Computed values

With PW6B95-D3(BJ)//ωB97X-D3(BJ), we obtain for the gas-phase ligand exchange PtCl2(CO)2 + Al(N(CH3)2)3 → Pt(N(CH3)2)Cl(CO)2 + Al(N(CH3)2)2Cl (remark: not checked against measurements) a ΔH$_r$(T = 298 K) of 2.3 kJ/mol.
Calculations on the heterogeneous reaction HfCl$_4$(gas) + Si$_3$H$_8$(gas) → HfSi(solid) + 2 SiCl$_2$(gas) + 4 H$_2$(gas) with r2SCAN+rVV10//rev-vdW-DF2 (remark: this method missed its lab check, putting depositions too far uphill) yield a ΔE$_{rxn}$ (electronic) of 3.89 eV, a ΔG$_{rxn}$ (200 °C, each gas at 1 bar) of 1.49 eV, a ΔG$_{rxn}$ (300 °C, each gas at 1 bar) of 1.04 eV and a ΔG$_{rxn}$ (400 °C, each gas at 1 bar) of 0.59 eV.
With r²SCAN, we obtain for an O atom (bonded to 4 In; 2.85 Å from the defect) at interstitial H (charge +1; as a hydroxyl; nearest metals In at 2.5 Å, In at 2.6 Å, In at 2.7 Å, In at 2.8 Å and In at 2.9 Å) in amorphous In2O3 (remark: not checked against measurements; a learned potential made the glass; without the cell's charged background, about 0.2 eV higher per unit of positive charge; with the core hole its sign may differ) an O 1s XPS binding energy shift (initial-state approximation) referenced to the mean of all O sites in the defect-free film of 0.23 eV and a ΔE$_B$(O 1s, initial state) with respect to the same site in the defect-free cell of 0.09 eV.
With ωB97X-D3(BJ), we obtain for an intermediate of the gas-phase ligand exchange WO2Cl2 + AlH(CH3)2 → WH(O)2Cl + Al(CH3)2Cl (singlet, with both the old and the new bonds) a distance between the Al and Cl atoms that become bonded in the reaction of 2.27 Å and an Al-Cl Mayer bond order (bond formed by the reaction) of 0.66.